Computed values

| formula | symmetry | system | method | remark | electron effective mass [m₀] |
|---|---|---|---|---|---|
| NbLiO3 | C2/m, monoclinic | +0.8% strain applied along the [010] axis | LDA | - | 1.24 |
| ZnF2 | Pbcn, orthorhombic | - | GLLB-SC | - | 0.50 |
| ordered GeHf0.5Ti0.5O3 | P4/mmm, tetragonal | - | PBEsol+U | - | 0.25 |
| ordered CdAl1.5In0.5Se4 | C2, monoclinic | - | PBEsol | - | 0.16 |
| ZrGe2O6 | C222 | - | PBE | doubtful | 0.95 |
| SnSiO4 | P2 | - | r2SCAN | - | 0.49 |
| CuAlSSe | R3m | - | LDA | doubtful: the gap is so narrow that the bands may be inverted | 0.15 |
| ordered Y3Sc0.5Ga0.5N4 | P2/m, monoclinic | - | PBEsol | doubtful: the gap is so narrow that the bands may be inverted | 0.18 |
| AgPO3 | Fd-3m, cubic | - | PW91 | - | 0.32 |
| Zr3PbO4Cl6 | Fm-3m, cubic | at a pressure of 12 GPa | PBEsol | - | 0.48 |
| ordered Rb0.6Na0.4Br | I4/mmm, tetragonal | +1.5% isotropic strain within the (001) plane | PBE | - | 0.39 |
| CaK2H2Cl2 | P4/mmm, tetragonal | - | PBE+D3(BJ) | - | 0.83 |
| orthorhombic SiSe2 | - | +1% isotropic strain within the (100) plane | r2SCAN+rVV10 | - | 0.69 |
| ZrO2 | Pca21, orthorhombic | -2% isotropic strain within the (001) plane | WC | - | 1.13 |
| SnY2SiO7 | Cm, monoclinic | - | PBE | - | 0.53 |
| GaSc2BN4 | Pm | - | r2SCAN | - | 0.83 |
| NbKS3 | R3m, rhombohedral | - | r2SCAN | doubtful | 0.43 |
| CuLaOS | P4/nmm, tetragonal | +1.5% isotropic strain within the (110) plane | PBE | doubtful: the result may have an error that comes from the set-up or the analysis | 0.46 |
| GeC | P63/mmc, hexagonal | - | GLLB-SC | - | 0.21 |
| PbHfBa2O6 | P4/mmm, tetragonal | - | PW91 | - | 0.17 |
| Sn2S3Se | Cm | +2.4% biaxial strain in the (100) plane, other dimensions held | PBE+D3(BJ) | doubtful | 0.37 |
| Zn2MgO3 | Cmc21, orthorhombic | sheared by +3% between the [010] and [100] axes | LDA+U | - | 0.27 |
| AlGaInP3 | P3m1, trigonal | - | LDA | - | 0.12 |
| GaInO3 | P63/mmc | on the lattice of ScInO3 | PBEsol | - | 0.14 |
| KLuTi2O6 | Amm2 | - | r2SCAN | - | 1.54 |
| ordered Ga0.75Al0.25P0.875As0.125 | P3m1, trigonal | +2.25% biaxial strain parallel to (0001), zero out-of-plane strain | r2SCAN | - | 0.19 |
| ordered Ga0.5Al0.5N | P3m1, trigonal | same cell size and shape as InAlN2 | PBE | - | 0.17 |
| ordered Cd0.2Zn0.8Se | I-4m2, tetragonal | sheared by +1.5% between the [110] and [001] axes | PBE | - | 0.08 |
| YGaN2 | P3m1, trigonal | - | PBEsol | - | 0.13 |
| NaSbO3 | P4/mbm, tetragonal | - | BLYP | - | 0.37 |
| ordered In0.75Ga0.25Se0.75S0.25 | P3m1, trigonal | - | PBE+D3(BJ) | - | 0.09 |
| Ga3PAs2 | Pmm2, orthorhombic | +2% isotropic strain within the (100) plane | LDA | - | 0.03 |